DFT results

PET-OMat corrected by r2SCAN, by classical dynamics predicts that PtVO4 [I4_1md] (remark: an upper limit) has a log10 of the O tracer diffusion coefficient (or its upper bound) at 1200 K with 2% O vacancies, from MD with a DFT-corrected potential of -8.46 cm²/s and a log σ_ion (or upper bound) for O at T = 1200 K and 2% O-site vacancy concentration of -2.88 log₁₀ of S/cm.
r²SCAN gives a (103) slab of Y2HfN3 [Immm] a γ_surf of 1.31 J/m².
r²SCAN predicts that FeNiPt [Cmmm] has a bulk elastic modulus of 217 GPa.
r2SCAN+rVV10 gives CdAl2SnAs4 [I-4] a ΔHf of -0.38 eV per atom.
r²SCAN gives Sc2ZrCo3Si3 [Pnma] a magnetization M of 0.00 μB per atom.
r2SCAN+rVV10 gives RbGa2Al5O2N6 [Cmc2_1] an energy above the convex hull of competing phases of 60 meV per atom.
LDA predicts that WNiP [P-62m] has a ΔHf of -0.48 eV per atom.
r²SCAN predicts that Ni6Sn2Si [P-62m] has a density of 8.67 g cm⁻³, an energy above the convex hull of competing phases of 86 meV per atom, a cohesive energy per atom of 4.57 eV per atom and an electronic density of states at the Fermi level N(EF) of 0.26 per eV per atom.
r2SCAN+U gives O1-NiO2 [P-3m1] a ΔHf of -0.69 eV per atom.
r²SCAN predicts that the (10-10) surface of wurtzite InP [P63mc] has a non-dissociative CH4 adsorption energy with the r2SCAN functional of -0.10 eV.
r²SCAN predicts that Ir3BeSi2 [P-3m1] has a largest site-resolved magnetic moment of 0.28 Bohr magnetons, a volume magnetization μ0M of 0.14 T, a magnitude of the spin polarisation P at the Fermi energy of 71 % and an E(lowest non-FM order) − E(FM) of 8 meV per magnetic atom.
HSE06 predicts that Cu4Mg3WO8 [R-3m] has a volume per atom of 11.8 A^3/atom.